DFT results

BEEF-vdW on rev-vdW-DF2 geometries gives an ordered monolayer of the phosphonic acid C8H19O3P (R-PO(OH)2 → RPO3H* + H*, R = octyl, H* on a surface anion) on clean GaN(10-10) surface (4.06 molecules/nm², 2 per cell) (remark: not checked against measurements; protons moved, so the layer isn't quite the equation's product) a per-molecule reaction energy ΔEr (from the uncoated surface and gaseous reactant, ΔEr < 0 favorable) of -4.41 eV.
optB88-vdW on rev-vdW-DF2 geometries predicts that an ordered monolayer of the carboxylic acid C12H22O2 (R-COOH → RCOO* + ½ H2, R = undec-10-enyl) on bare Cu(100) (3.94 molecules per nm², 1 per cell) (remark: not checked against measurements) has a per-molecule reaction energy ΔEr (from the uncoated surface and gaseous reactant, ΔEr < 0 favorable) of -2.20 eV.
BEEF-vdW on rev-vdW-DF2 geometries predicts that an ordered monolayer of the amine C10H6F17N (R-NH2 → RNH2*, R = 1H,1H,2H,2H-perfluorodecyl) on pristine (110) surface of rutile TiO2 (2.61 molecules/nm², 1 per cell) (remark: not checked against measurements; sensitive to the slab's thickness) has a per-molecule reaction energy ΔEr (from the uncoated surface and gaseous reactant, ΔEr < 0 favorable) of -1.87 eV.
rev-vdW-DF2 gives an ordered monolayer of the carboxylic acid C9H18O2 (R-COOH → RCOO* + H*, R = octyl, H* on a surface anion) on clean AlN(10-10) surface (2.59 molecules/nm², 2 per cell) (remark: not checked against measurements) a per-molecule reaction energy ΔEr (from the uncoated surface and gaseous reactant, ΔEr < 0 favorable) of -5.06 eV and an area-normalised energy of reaction between the uncoated substrate and the vapour (negative when exothermic) of -13.1 eV/nm².